DFT results

formula & case & theory & remark & thermochemical onset at 0 K [eV] \\
\hline
gas-phase dissociative electron attachment e⁻ + Rh(iPr-amd)(CO) → Rh(iPr-amd)⁻ + CO & iPr-amd: N,N'-diisopropylacetamidinato & r²SCAN-D4//ωB97X-D3(BJ) & not checked against measurements; a ground state's spin is unsure & 2.28 \\
dissociative electron ionisation of an isolated NbCl$_{4}$(NCO) molecule giving neutral NbCl$_{3}$(NCO), Cl⁺ and 2 outgoing electrons & - & r²SCAN-D4//ωB97X-D3(BJ) & not checked against measurements & 16.27 \\
gas-phase ion-pair formation e⁻ + MgEt2 → MgEt⁺ + C2H5⁻ + e⁻ & - & ωB97M-V//ωB97X-D3(BJ) & not checked against measurements & 9.02 \\
gas-phase dissociative ionization e⁻ + MoCl2(PMe3)2 → MoCl(PMe3)2⁺ + Cl + 2 e⁻ & - & r²SCAN-D4//ωB97X-D3(BJ) & not checked against measurements; a ground state's spin is unsure & 9.69 \\
gas-phase ion-pair formation e⁻ + Ir(acac)2 → Ir(acac)⁺ + acac⁻ + e⁻ & acac: acetylacetonato & ωB97M-V//ωB97X-D3(BJ) & not checked against measurements & 9.07 \\
the gas-phase dissociative ionization e⁻ + IrO2Cl → IrO2⁺ + Cl + 2 e⁻ & - & PBE0-D3(BJ)//ωB97X-D3(BJ) & not checked against measurements & 14.05 \\
gas-phase dissociative ionization e⁻ + SiH2(nPr) → SiH(nPr) + H⁺ + 2 e⁻ & - & B2GP-PLYP-D3(BJ)//ωB97X-D3(BJ) & not checked against measurements & 16.44 \\
the gas-phase dissociative electron attachment e⁻ + Fe(dmbd) → Fe⁻ + dmbd & dmbd: 2,3-dimethylbutadiene & r²SCAN-D4//ωB97X-D3(BJ) & not checked against measurements & 1.08 \\
gas-phase ion-pair formation e⁻ + TiCpBr3 → TiBr3⁻ + Cp⁺ + e⁻ & - & B2GP-PLYP-D3(BJ)//ωB97X-D3(BJ) & not checked against measurements & 9.65 \\
dissociative electron ionisation of an isolated AsH$_{2}$Cl molecule giving neutral AsHCl, H⁺ and 2 outgoing electrons & - & ωB97M-V//ωB97X-D3(BJ) & not checked against measurements & 16.37 \\
gas-phase dissociative ionization e⁻ + BCl2(NEt2) → BCl2 + NEt2⁺ (rearranged) + 2 e⁻ & - & PBE0-D3(BJ)//ωB97X-D3(BJ) & not checked against measurements & 10.34 \\
CF$_{3}$⁻ + P DEA channel of gaseous P(CF$_{3}$) & - & CCSD(T)//ωB97X-D3(BJ) & not checked against measurements & 0.78 \\